{"compound": "In₄P₃As", "space_group": "P3m1, no. 156", "system": "uniaxial [0001] strain of +1.6%", "method": "HSE06 hybrid DFT", "lowest zone-center optical phonon frequency (negative if imaginary) [cm⁻¹]": 42.50}
{"compound": "NaLa₂TaO₆", "space_group": "P2₁/c, no. 14", "method": "DFT (PBEsol)", "lowest zone-center optical phonon frequency (negative if imaginary) [cm⁻¹]": 58.76, "mean high-frequency relative permittivity": 4.563, "mean long-wavelength refractive index": 2.136}
{"compound": "BaPt₂Zn₂", "space_group": "I4/mmm, no. 139", "system": "under an applied pressure of 2 GPa", "method": "CHGNet 0.3.0 (machine-learned potential)", "lowest zone-center optical phonon frequency (negative if imaginary) [cm⁻¹]": 28.32}
{"compound": "Ag₂Ga₂SSe₃", "space_group": "C2, no. 5", "system": "(001)-plane biaxial strain: +0.8%", "method": "HSE06 hybrid DFT", "lowest zone-center optical phonon frequency (negative if imaginary) [cm⁻¹]": 32.20}